Computed values

We ran PET-OMat-S (machine-learned potential) on the (101) surface plane of Nb₄CrSi₃ in #140 (thickness t = 8.8 Å) and found that its surface energy γ is 2.26 J/m^2.
When a neutral Pt-on-Rh antisite in RhPtPdSn in Pmmm (32-atom cell) is calculated with HSE06 hybrid DFT, the DOS near E_F (about ±0.4 eV) is 0.576 states/eV per atom.
We ran r2SCAN meta-GGA on a (11-20) film of Co3Cu (about 7 Å thick ({110} on the underlying cubic axes), with Pd for the outermost Cu) and found that its DOS near E_F (about ±0.2 eV) is 0.758 states/eV per atom, its spin polarization near the Fermi level is -57.27 % and its max. atomic spin moment m_s is 2.094 Bohr magnetons.
When InBiO4 in Cmmm is calculated with DFT (PBEsol), the B_0 is 148 GPa.
We ran SCAN on a hydrogen atom occupying an oxygen lattice site (HO) (site 1 of 8) in MgAl₁₀O₁₆ in #160 (1 in every 16 substituted) and found that its cell spin magnetic moment is 1 Bohr magnetons and its max. atomic spin moment m_s is 0.215 Bohr magnetons.
When the (10-10) surface of Zr3Rh2NiGa3 in P-62m (18.5 Å film) is calculated with BEEF-vdW (remark: doubtful: it includes the strain energy of another functional's geometry), the surface energy γ is 1.93 J/m^2.
When a cadmium atom occupying a palladium lattice site (CdPd) (7-fold site) in Sr₃PtPd₈ in #12 (1 in every 24 substituted) is calculated with r2SCAN meta-GGA, the a is 9.493 Å, the unit cell dimension b is 5.487 Å, the c-axis length is 9.530 Å, the average of the 7 shortest interatomic distances from the doping site is 2.749 Å and the per-atom volume change ΔV/V_0 is 1.001 %.
We ran r2SCAN meta-GGA on the (010) surface plane of Mg₂AgInS₄ in #8 (thickness t = 10.1 Å) and found that its E_vac − E_VBM is 5.69 eV.